ordered Sn0.1Si0.4Ge0.5 (Imm2, No. 44) | GFN1-xTB (tight binding) (remark: doubtful: the gap is so narrow that the bands may be inverted) | reciprocal of the direction-averaged inverse hole effective mass 0.310 mₑ
CSiO4 (C2221, No. 20) | r²SCAN | reciprocal of the direction-averaged inverse hole effective mass 1.947 mₑ | polycrystalline shear modulus in the Voigt-Reuss-Hill approximation 70.46 GPa | Young's modulus (Voigt–Reuss–Hill average) 153.2 GPa | maximum phonon frequency at Γ (simulation cell) 1223 1/cm
SrSc2HfO6 (Pmc21, No. 26) | GGA-PBEsol (remark: doubtful) | reciprocal of the direction-averaged inverse hole effective mass 1.623 mₑ
SnWO5 (I4mm, No. 107), external pressure of 3 GPa | LDA (remark: doubtful) | reciprocal of the direction-averaged inverse hole effective mass 1.472 mₑ
Y3Sc2GaN6 (Cm, No. 8) | GGA-PBEsol | reciprocal of the direction-averaged inverse hole effective mass 0.406 mₑ
Zn2GeSiN4 (Pc), +1% biaxial strain in the (100) plane, other dimensions held | GGA-PBE | reciprocal of the direction-averaged inverse hole effective mass 0.692 mₑ | strain energy 2.550 meV per atom | ⟨σ_∥⟩ (tension positive) 4.218 GPa
ordered Sn0.5Si0.5O2 (F-43m, No. 216) | r²SCAN (remark: doubtful) | reciprocal of the direction-averaged inverse hole effective mass 2.551 mₑ
Pb3ZrTi2O9 (Pmm2), +1% biaxial strain in the (001) plane | r²SCAN (remark: doubtful) | reciprocal of the direction-averaged inverse hole effective mass 0.558 mₑ
Sc3InN4 (R-3m) | GGA-PBEsol | reciprocal of the direction-averaged inverse hole effective mass 0.387 mₑ
ordered Ge0.125Si0.875C (P3m1, No. 156) | GLLB-SC | reciprocal of the direction-averaged inverse hole effective mass 0.700 mₑ
AuAlTi2O6 (Pmm2), at 10 GPa | GGA-PBE (remark: doubtful) | reciprocal of the direction-averaged inverse hole effective mass 2.155 mₑ
YLu2ScO6 (R3), +1% biaxial strain in the (11-20) plane, other dimensions held | r²SCAN (remark: doubtful) | reciprocal of the direction-averaged inverse hole effective mass 1.251 mₑ
Sr2HfTiO6 (Amm2, No. 38), Amm2 starting geometry | LDA (remark: doubtful) | reciprocal of the direction-averaged inverse hole effective mass 1.355 mₑ
Bi2Te2Se, sheet | GGA-PBEsol | reciprocal of the direction-averaged inverse hole effective mass 0.302 mₑ
Ca2OF2 (Cmmm, No. 65) | GGA-PBEsol (remark: doubtful) | reciprocal of the direction-averaged inverse hole effective mass 2.548 mₑ
CdTiP2 (R3m, No. 160) | LAK (remark: doubtful) | reciprocal of the direction-averaged inverse hole effective mass 0.733 mₑ
Hf3GeO8 (P-43m, No. 215), biaxial ε_∥ = -2%, (111) plane | GGA-PBE (remark: doubtful) | reciprocal of the direction-averaged inverse hole effective mass 2.646 mₑ
PbZrO3 (P4mm, No. 99), biaxial ε_∥ = -2%, (001) plane | rev-vdW-DF2 | reciprocal of the direction-averaged inverse hole effective mass 0.512 mₑ
ordered Ge1.5Si1.5N4 (P31c, No. 159) | GGA-PBEsol | reciprocal of the direction-averaged inverse hole effective mass 1.390 mₑ
Lu2Se3 (R-3c, No. 167) | r²SCAN | reciprocal of the direction-averaged inverse hole effective mass 0.411 mₑ
cubic SrTiO3 (Pm-3m) | revTPSS | reciprocal of the direction-averaged inverse hole effective mass 1.121 mₑ
Al5NP4 (Imm2, No. 44), +1.6% uniaxial strain parallel to [010] | GGA-PBE | reciprocal of the direction-averaged inverse hole effective mass 0.453 mₑ | strain energy 2.047 meV per atom | uniaxial stress (+ tensile, − compressive) 2.240 GPa
CdZnW2O8 (P2), +3% uniaxial strain along [010] | GGA-PBEsol | reciprocal of the direction-averaged inverse hole effective mass 1.051 mₑ | strain energy 2.972 meV per atom | uniaxial stress (+ tensile, − compressive) 2.793 GPa
MgCdS2 (R-3m), -2.4% uniaxial strain along [11-20], other dimensions held | GGA-PBE | reciprocal of the direction-averaged inverse hole effective mass 0.740 mₑ | strain energy 5.100 meV per atom | uniaxial stress (+ tensile, − compressive) -3.355 GPa